Simulation summary

At the PET-OMat-S (machine-learned potential) level, Ge2Au2Te5 (P-3m1, No. 164) (P-3m1 configuration, 0% heteroatomic pairs) (remark: doubtful: it includes the strain energy of another functional's geometry) shows an energy difference ΔE with respect to the P-3m1 arrangement having 29% dissimilar-atom pairs of 1.906 meV per atom.

At the DFT-LDA level, Sc2Ge2Te5 (P-3m1, No. 164) (P-3m1 configuration, 14% heteroatomic pairs) (remark: doubtful: it includes the strain energy of another functional's geometry) shows an energy difference ΔE with respect to the P-3m1 arrangement having 29% dissimilar-atom pairs of -8.211 meV per atom.